formula  symmetry  case  method  remark  result
alpha-Al2O3  R-3c  interstitial Ta, net spin 1 μB at charge +2 and 2 μB at charge +1  HISS  one charge is never the lowest (negative U); this method missed its lab check  (+2/+1) defect level above the top of the valence band 5.97 eV; (+2/+1) defect level below the bottom of the conduction band 3.48 eV
cubic diamond (carbon)  -  Na$_\text{i}$, charge state +1  HSE06 (partly with r2SCAN force constants) + T-matrix  not checked against measurements; from a small supercell, whose images affect the defect strongly  ν$_{res}$, lowest resonant scattering frequency of phonons, sharp or broad, from phase shifts 12 THz
amorphous ternary oxide containing indium and gallium in a mole ratio of 2 to 1  -  Ga atom (bonded to 6 O; 3.73 Å from the defect) at an O vacancy (charge +2; the missing O was bonded to 4 In; nearest metals In at 2.2 Å, In at 2.4 Å, In at 2.6 Å, In at 2.7 Å and In at 3.5 Å)  HSE06 on r2SCAN geometries  such values missed their lab check; a learned potential made the glass  ⁷¹Ga quadrupole coupling C_Q (eQV_zz/h) 12.0 MHz
SiO$_2$ on strain-free, (001)-oriented Si$_{0.25}$Ge$_{0.75}$  -  Ge atom (bonded to 2 Si at 2.42 to 2.48 Å and 1 Ge at 2.51 Å; 0.0 Å from the defect's centre; 0.9 Å into the Si0.25Ge0.75 from the interface) at a Ge dangling bond (backed by two Si and one Ge) (charge -1; 0.9 Å into the Si0.25Ge0.75 from the interface) in a stack  PBEsol ΔSCF on HSE06 geometries  atoms' shifts narrowly missed their lab check; one small model of the interface; the alloy is an ordered stand-in  Ge 2p BE shift vs. the same atom without the defect -1.07 eV; Ge 2p ΔBE, initial-state part (with defect minus without, same atom) -0.96 eV; final-state contribution to the Ge 2p core-level shift relative to the same atom without the defect -0.11 eV